Simulation summary

r2SCAN on HSE06 geometries predicts that Ga on Zr's site next to a vacancy of O in monoclinic ZrO2 (P21/c) (charge +2, spin 1/2, on the O site with 3 Zr at a mean 2.09 Å, about C1 symmetry, nucleus: Zr with 7 O at 2.04 to 2.30 Å, 4.47 Å from the atom with the most spin) has a quadrupole interaction constant eQV_zz/h for zirconium-91 of -24.9 MHz and a net spin within the atom's Voronoi cell of 0.001 electrons.